{"compound": "otherwise H-covered Si(110)", "system": "band of the antisymmetric Ga-Cl stretch of Cl bonded to Ga (one mode per cell) at the reacting site after the step GaCl3(g) → GaCl2* + Cl* (at two bonded surface atoms (bare Si and bare Si)), 1.3 nm² cell", "method": "rev-vdW-DF2", "remark": "the product may have lower forms", "harmonic wavenumber [cm⁻¹]": 389}
{"compound": "amorphous Al2O3 with 7.2 OH per nm²", "system": "gain peak (mostly the bend of OH bonded to two Al; the lower in wavenumber of 2 such) in the infrared difference spectrum (after less before, reacting groups only, field normal to the surface, 20 cm-1 line width) of the step O-H* + HfCl4 → O-HfCl3* + HCl, 1.1 nm² cell", "method": "r2SCAN+rVV10", "remark": "such values missed their lab check in r2SCAN+rVV10; one small patch, and a learned potential made the glass; other bonds also changed, which the equation doesn't show; the product may have lower forms", "harmonic wavenumber [cm⁻¹]": 1115}
{"compound": "3C-silicon carbide", "space_group": "F-43m", "system": "B_Si-B_Si complex, 3C polytype, charge 0, Cs symmetry, local vibrational mode: the highest of 4, mainly a stretch of C-B", "method": "HSE06 at r2SCAN's lattice", "remark": "may lie within the host's longitudinal optical band", "harmonic wavenumber [cm⁻¹]": 1021}
{"compound": "amorphous SiO2 slab bearing 4.1 OH per square nanometer of surface", "system": "band of the C-C stretch of CH2 bonded to C and Si (mixed with the C-C stretch of CH3 bonded to C; rock of CH3 bonded to C; one mode per cell) at the reacting site after the step O-H* + Si(nPr)(OMe)3 → O-Si(nPr)(OMe)2* + MeOH, 1.5 nm² surface cell", "method": "GGA-PBEsol", "remark": "such values missed their lab check in r2SCAN+rVV10; one small patch, and a learned potential made the glass; another conformer than in r2SCAN+rVV10; the product may have lower forms", "harmonic wavenumber [cm⁻¹]": 891}